With HSEsol, we obtain for beta-quartz germanium oxide (space group #180) a computed band gap of 5.13 eV. As measured, GeO2 (rutile, P42/mnm) has a band gap of 4.68 eV. Calculations on rhombohedral SbAlP₂ (space group #160) with PBE yield a C11 of 96.00 GPa, a C12 of 33.88 GPa, a C13 of 8.22 GPa, a C33 of 24.61 GPa and a C44 of -9.30 GPa. With PBEsol, we obtain for monoclinic BaNi₂As₂ (space group #12) (-1.6% biaxial strain in the (001) plane) an atomic volume of 18.9 Å³/atom. Calculations on an atomically thin sheet of ZrSeTe (on the lattice of MoSeTe) with PBE yield a density of electronic states g(E) within roughly 0.2 eV on either side of the Fermi level of 0.463 states/eV per atom.